Simulation summary

formula	case	theory	magnetic moment within the GaCl's atomic spheres (at 232.96 fs) [μB]
clean GaAs(110) surface after addition of 3.0 Cl/nm²	recoil ejection of GaCl from the surface, kick along the outward normal to the group GaCl as a whole with ligands that it shared with its neighbours, which has 3 Ga-As and 1 Cl-Ga bonds to the surface and whose Ga lies 1.91 Å below the highest atom, 1.35 nm² cell at 0 K, one trajectory after a recoil of 5.882 eV	r²SCAN molecular dynamics	0.00